Computed values

a-SiO2 with 4.1 F atoms/nm², etch step (*O)2SiF2 + HF(g) → (*O)SiF3 + *OH (HF breaking the Si-O back bond; once the site has reacted with 1 HF), at the Si atom initially bonded to two F (1.56, 1.57 Å) and two O (1.60, 1.60 Å), 1.60 Å bond cleaved, 1.45 nm² surface cell / r²SCAN+rVV10 (remark: one patch of a glass that a learned potential made; one site of one small amorphous model; the surface is metastable, as it has a lower form; charges from the smooth valence density) / Bader charge of the reacting O atom at the transition state -1.56 e / Bader charge of the reacting Si atom at the transition state 3.28 e / Bader charge of the reacting F atom at the transition state -0.78 e / Bader charge of the reacting H atom at the transition state 0.70 e
hydroxylated α-Al2O3(0001) surface with 15.3 nm⁻² of bridging OH, reaction O-H* + SnMe4 → O-SnMe3* + CH4 (first ligand exchange), simulation cell of area 1.37 nm² / r²SCAN+rVV10 (remark: charges from the smooth valence density) / Bader charge of the reacting O atom at the transition state -1.53 e / Bader charge of the reacting H atom at the transition state 0.51 e / Bader charge of the reacting Sn atom at the transition state 1.75 e / Bader charge of the reacting C atom at the transition state -0.32 e
bare anatase TiO2(101), reaction ZnEt* → Zn* + Et* (further dissociation; following ZnEt2 → ZnEt* + Et*; the grafted Zn is bonded to two O of the surface), 1.16 nm² cell / r²SCAN+rVV10 / Bader charge of the reacting O atom at the transition state -1.25 e / Bader charge of the reacting Ti atom at the transition state 2.23 e / Bader charge of the reacting Zn atom at the transition state 1.29 e / Bader charge of the reacting C atom at the transition state -0.32 e
hydroxylated monoclinic HfO2(001), with 7.6 bridging OH per nm², reaction O-H* + (O)2GaMe* → (O)3Ga* + CH4 (later ligand exchange; following O-H* + GaMe3 → O-GaMe2* + CH4 and then O-H* + O-GaMe2* → (O)2GaMe* + CH4; the grafted Ga is bonded to three O of the surface), 1.06 nm² cell / r²SCAN+rVV10 (remark: charges from the smooth valence density) / Bader charge of the reacting O atom at the transition state -1.26 e / Bader charge of the reacting H atom at the transition state 0.39 e / Bader charge of the reacting Ga atom at the transition state 1.86 e / Bader charge of the reacting C atom at the transition state -0.41 e